Q: What does r2SCAN give for Na2Pd3S4 (sodium palladium sulfide) (Fddd, No. 70)?
A: The avg. Bader vol. (Na) is 10.9 Å3, the avg. Bader vol. (Pd) is 20.5 Å3 and the avg. Bader vol. (S) is 25.7 Å3.

Q: What does r2SCAN give for intermetallic Sc5Co2Rh (I4/mcm, No. 140)?
A: The mean atomic volume is 18.4 Å³/atom.

Task: estimate the r2SCAN+rVV10 result for Mg7Bi5 (C2/m).
Answer: Bi 6s PDOS at EF (states/eV/Bi atom) 0.005 and Bi 6p PDOS at EF (states/eV/Bi atom) 0.28

Task: estimate the HSE06 result for PbYCuSe2S (Cmcm, No. 63).
Answer: calculated smallest direct band-gap energy Eg,dir 2.48 eV, calculated energy gap including spin-orbit interaction 1.96 eV and calculated lowest direct energy gap with spin–orbit effects 2.21 eV

Task: estimate the HSE06 result for Na2WCl6 (sodium tungsten chloride) (P21/c, No. 14).
Answer: calculated smallest direct band-gap energy Eg,dir 1.57 eV

Task: estimate the r2SCAN+rVV10 shifted to the HSE06 gap result for K2InCl3 (potassium indium chloride) (Pmmn, No. 59).
Answer: direct optical absorption onset E_onset at 1 μm⁻¹ 3.84 eV, calculated E_onset − Eg 0.02 eV, direct optical absorption onset E_onset at 10 μm⁻¹ 4.04 eV, α_direct at λ = 589 nm 0.00 per μm and ideal solar cell efficiency η (thickness L = 0.5 μm, direct absorption) 0.2 %

Task: estimate the r2SCAN result for Cu2Zn (I41/amd).
Answer: bulk resistivity times mean free path along the axis where the product is largest 7.68 ×10⁻¹⁶ Ω m²

Task: estimate the r2SCAN shifted to the HSE06 gap result for Rb2NaAuF6 (I4/m).
Answer: ordinary refractive index at 589 nm 1.60 and RI at 589 nm (along c) 1.48

Q: What does r2SCAN give for Sr2La2MgRu3O12 (P21/c, No. 14)?
A: The La 5d orbital occupancy per atom is 1.2, the barycentre of the filled part of the La 5d band referenced to the Fermi energy is -3.95 eV, the La 4f orbital occupancy per atom is 0.2, the barycentre of the filled part of the La 4f band referenced to the Fermi energy is -2.97 eV, the Ru 4d orbital occupancy per atom is 5.9 and the barycentre of the filled part of the Ru 4d band referenced to the Fermi energy is -4.05 eV.

Task: estimate the HSE06 result for BaInGe2Se6 (C2/c).
Answer: calculated E_gap 0.00 eV

Task: estimate the r2SCAN+rVV10 result for K2SrUSe4 (P2/m).
Answer: closest U–Se contact distance 2.81 Å, closest Sr–Se contact distance 3.07 Å and closest K–Se contact distance 3.22 Å

Q: What does r2SCAN give for intermetallic SrLaIn2 (P4/mmm, No. 123)?
A: The C11 is 79.1 GPa, the C12 is 7.7 GPa, the C13 is 35.2 GPa, the C33 is 55.3 GPa, the C44 is 36.2 GPa and the C66 is 10.3 GPa.

Task: estimate the r2SCAN+rVV10 shifted to the HSE06 gap result for K3CeHo2S6 (potassium cerium holmium sulfide) (C2/m, No. 12).
Answer: static refractive index n(0) 2.01, clamped-ion dielectric permittivity ε(∞) 4.02, refractive index at a wavelength of 589 nm 2.06, long-wavelength refractive-index anisotropy 0.088, birefringence (λ = 589 nm) 0.102 and Abbe value 26

Q: What does r2SCAN give for IrSi3P2 (P1)?
A: The hydrostatic pressure coefficient of the energy gap is 16.3 meV/GPa, the calculated volumetric deformation potential of the energy gap is -2.28 eV, the calculated direct-gap volume deformation potential aV is -4.09 eV and the bulk modulus is 140 GPa.

Task: estimate the r2SCAN+rVV10 result for NaInZrBr6 (sodium indium zirconium bromide) (P-31c, No. 163).
Answer: electron effective mass 1.30 m0

Task: estimate the r2SCAN result for intermetallic Ti2CuGa3 (Cm, No. 8).
Answer: compression modulus 128 GPa